Computed values

1. clean Si-Co-Si trilayer-terminated CoSi2(111), In atom (bonded to 3 C, and to Co of the surface) of intact adsorbed InMe3, coverage 0.91 per nm²: RPBE ΔSCF on r2SCAN+rVV10 geometries (remark: not checked against measurements; at best metastable, as a reacted form is lower) work-function-corrected In 3d5/2 core-level shift relative to In bonded to 3 C in gaseous InMe3 (adsorbate-free surface Φ added) -2.87 eV
2. diamond cubic Si (Fd-3m), point defect Mn_Si, charge +1, 2 unpaired electrons, no free-carrier scattering, 1e20 defects/cm³: r2SCAN + T-matrix and Boltzmann transport (remark: this method missed its lab check on dopants that give free carriers; leaves out scattering by the defect's spin or reorientation) average phonon-defect scattering rate at 1 THz due to force-constant changes only 0.22 ns⁻¹, average phonon-defect scattering rate at 1.5 THz due to force-constant changes only 1.2 ns⁻¹, average phonon-defect scattering rate at 2 THz due to force-constant changes only 4.6 ns⁻¹, average phonon-defect scattering rate at 3 THz due to force-constant changes only 96 ns⁻¹, average phonon-defect scattering rate at 4 THz due to force-constant changes only 140 ns⁻¹, average phonon-defect scattering rate at 6 THz due to force-constant changes only 110 ns⁻¹
3. 4H-SiC, C_Si-C_i, 4H polytype, charge -1, spin 1/2, on the quasi-cubic site of Si, about Cs symmetry: DD-PBE0 on HSE06 geometries total spin-up minus spin-down population of the C atoms 0.77 electrons, total spin-up minus spin-down population of the Si atoms 0.23 electrons
4. hydroxyl-covered (0001) face of alpha-Al2O3 bearing 15.3 bridged OH groups per square nanometre, surface O atom (bonded to 2 Al, and to Mg of the adsorbate; level with the adsorbate-free surface's top heavy atom; one of 2 alike) beside the adsorbed product of the step O-H* + O-Mg(C5H5)* → (O)2Mg* + CpH (earlier: MgCp2 binds at O-H and loses Cp as CpH), coverage 0.73 per nm²: r2SCAN on r2SCAN+rVV10 geometries (remark: the product may have lower forms) initial-state Bader charge of O (no core hole) -1.63 e, Bader charge of O with the core hole (hole charge included) -0.90 e, spread of the O 1s initial-state shifts across like atoms (highest minus lowest) 0.16 eV
5. clean GaN(10-10), C atom (in CH3; bonded to 3 H, and to Ga of the surface; one of 2 alike) of reacted GaMe3 (split into CH3Ga (on Ga and N) and 2 × CH3 (on Ga)), coverage 1.01 per nm²: r2SCAN ΔSCF on r2SCAN+rVV10 geometries (remark: not checked against measurements; other products may be lower) EB(C 1s) − EB(C 1s, C bonded to 3 H and Ga in gas-phase GaMe3) -1.18 eV, initial-state C 1s CLS vs. C bonded to 3 H and Ga in gas-phase GaMe3 0.39 eV, relaxation part of the C 1s core-level binding-energy shift relative to C with 3 H and Ga neighbors in isolated gas-phase GaMe3 -1.57 eV
6. Al8SbAs7 (F-43m), point defect Si_Al, an ordered alloy, on the 16e site with 3 As + 1 Sb neighbours at a mean 2.49 Å, with the pure elements as reservoirs: HSE06 (remark: not checked against measurements) formation energy ΔEf with the Fermi level at the center of the bandgap 1.10 eV, equilibrium charge state for a mid-gap Fermi level 1 e, formation energy at the VBM for charge state +1 0.27 eV
7. Cu-Al compound Cu2Al3 (P-3m1), freestanding 0.2-nm-thick (11-20)-oriented thin film, 1 atomic layer, 300 K, current along [0001]: r²SCAN (remark: not checked against measurements) ballistic conductance per unit width G/W 3.56 G₀/nm, ballistic conductance normalised to cross-sectional area 1.35 ×10¹⁵ S/m², per-area ballistic conductance ratio (G/A)/(G/A)_bulk 2.53, conductivity ratio σ/σ_bulk assuming equal, constant relaxation times 1.95
8. NO adsorbed on Rh(111) precovered with 1.3 hfac per nm², 1.57 nm² cell, hfac: hexafluoroacetylacetonate: r2SCAN+rVV10//rev-vdW-DF2 (remark: the same calculation in rev-vdW-DF2 missed its lab check on clean surfaces; the slab's lower magnetic state isn't used) energy of adsorption (negative = exothermic) -2.71 eV
9. reaction Hf(NH2)Cp2Cl* → HfCp2(NH)Cl* + H* on Hf/N-terminated HfN(100): harmonic transition-state theory on optB88-vdW//rev-vdW-DF2 (remark: the same calculation in rev-vdW-DF2 missed its lab check on barriers) log10 kf(200 °C) in s⁻¹ -2.3, log10 kf(300 °C) in s⁻¹ 0.4, log10 kf(400 °C) in s⁻¹ 2.3, log10 of the reverse rate constant in s⁻¹ at 300 °C, per site at unit coverages -1.9
10. gaseous BH2(OiPr), name: isopropoxyborane: G0W0@ωB97X-D3(BJ)//ωB97X-D3(BJ) ionisation energy of occupied level 7, counted from the highest, degenerate levels grouped 14.4 eV, ionisation energy of occupied level 8, counted from the highest, degenerate levels grouped 15.4 eV, ionisation energy of occupied level 9, counted from the highest, degenerate levels grouped 15.6 eV, ionisation energy of occupied level 10, counted from the highest, degenerate levels grouped 16.0 eV, ionisation energy of occupied level 11, counted from the highest, degenerate levels grouped 18.4 eV
11. amorphous In-Ga-Zn oxide (In:Ga:Zn = 1:3:2), Zn atom (bonded to 4 O at 1.98 to 2.01 Å), defect-free, quenched sample 8: HSE06 on r2SCAN geometries (remark: such values missed their lab check; a learned potential made the glass) electric quadrupole interaction constant C_Q(⁶⁷Zn) -13.3 MHz
12. Si0.5Ge0.5(100)-(2×1), with one H on each dimer atom, etch step (*Ge)(*Si)(*SiH)GeH + H2O(g) → (*Si)(*SiH)GeH(OH) + *GeH (H2O breaking the Ge-Ge back bond), at the Ge that starts bonded to H at 1.54, Si at 2.40, Si at 2.46 and Ge at 2.44 Å, whose 2.44 Å bond breaks, 1.22 nm² cell: transition-state theory on HSE06-D3(BJ)//r2SCAN+rVV10 (remark: r2SCAN+rVV10 missed its lab check on barriers; one random arrangement of the alloy) log10 of the reaction rate per free site in s⁻¹ from the gas phase at 1 Torr and 25 °C -24.7, log10 of the reaction rate per free site in s⁻¹ from the gas phase at 1 Torr and 250 °C -13.1, log10 of the reaction rate per free site in s⁻¹ from the gas phase at 1 Torr and 600 °C -6.8, log10 of the rate constant in s⁻¹ for passage from the adsorbed state through the TS at 25 °C -18.7, log10 of the rate constant in s⁻¹ for passage from the adsorbed state through the TS at 250 °C -5.9
13. wurtzite AlN (P63mc), C on N's site next to Sc on Al's site, charge 0, spin 1/2, about C3v symmetry, nucleus: Al with 3 N at 1.88 to 1.90 Å and 1 C at 1.95 Å, 1.95 Å from the atom with the most spin, mean of 3 alike: PBEsol on HSE06 geometries quadrupole coupling constant CQ(²⁷Al) 3.18 MHz, site spin magnetisation (Voronoi-cell integration) 0.009 electrons
14. Ga2O3 in the amorphous phase, Ga atom (bonded to 4 O; 3.80 Å from the defect) at interstitial H (charge -1; as a hydroxyl; nearest metals Ga at 2.5 Å, Ga at 2.5 Å, Ga at 2.7 Å, Ga at 3.2 Å and Ga at 3.2 Å): r²SCAN (remark: such values missed their lab check; a learned potential made the glass; metals trap two of the electrons) NQCC C_Q for Ga-71 16.3 MHz, electric field gradient asymmetry parameter 0.43
15. Au_1 on Al(100): r2SCAN+rVV10 (remark: this method missed its lab check on barriers) Ed (hopping, easiest direction) 0.960 eV, adatom–substrate atom exchange barrier 0.376 eV
16. an O vacancy with added H near the interface of SiO2 on the polar faces of 4H-SiC (model 3), 0.8 Å into the amorphous SiO2 from interface 1, the Si face, (0001), of 4H-SiC against SiO2: r²SCAN (remark: one site in one model; not checked against measurements) binding energy (positive if bound) relative to interstitial H 5.0 Å into the amorphous SiO2 (Fermi level at the VBM of 4H-SiC) 0.68 eV, binding energy (positive if bound) relative to interstitial H 5.0 Å into the amorphous SiO2 (Fermi level at mid-gap of 4H-SiC) 0.68 eV